DFT results

formula, case, functional, remark, C_Q (e²qQ/h) of ¹⁷O [MHz], asymmetry parameter of the nuclear quadrupole interaction
non-crystalline InGaZnO₄, "O atom (bonded to 2 In and 2 Zn; 3.66 Å from the defect) at interstitial H (charge +1; as a hydroxyl; nearest metals Zn at 2.4 Å, Zn at 2.5 Å, Zn at 2.6 Å, In at 2.7 Å and Zn at 2.9 Å)", r2SCAN meta-GGA, "such values missed their lab check; a learned potential made the glass; includes a lasting rearrangement of the glass; the sign means little, as η is near 1", -3.22, 0.91